Task: estimate the RPBE result for Ni substituting for W at the Σ9 (114)[1-10] symmetric tilt grain boundary in bcc W (GB area per Ni atom 0.21 nm², pulled perpendicular to the GB at 0 K with Poisson contraction suppressed, GBs spaced 13 Å apart in a 34-site bicrystal of minimum transverse size 4.5 Å) (remark: not checked against measurements).
Answer: relative change in theoretical tensile strength from the clean GB -15.0 %